Simulation summary

Calculations on the reaction H2S(g) → S(surface) + H2(g) on RuAl(110) surface carrying 8.0 adsorbed sulfur atoms per nm², with no adsorbates beforehand (1.00 nm² supercell) with r2SCAN+rVV10 (remark: this method missed its lab check; r2SCAN+rVV10's magnetism here may be an artefact) yield an avg. reaction energy, zero to current coverage of -2.03 eV.
Calculations on the reaction H(surface) + 1/2 F2(g) → F(surface) + 1/2 H2(g) on Si(110) with top-site H termination (one H per top Si atom) and 0.8 F per nm² substituted for H (1.25 nm² supercell) with rev-vdW-DF2//r2SCAN+rVV10 (remark: r2SCAN+rVV10 missed its lab check on metals) yield an avg. reaction energy, zero to current coverage of -3.70 eV.